Within PBEsol, substitutional Ge–V_Ru pair diffusion along the Σ3 (111)[1-10] symmetric tilt grain boundary in CsCl-type RuAl (remark: not checked against measurements) is found to have a segregation energy referenced to the identical defect in bulk RuAl (negative values favor segregation) of -1.57 eV.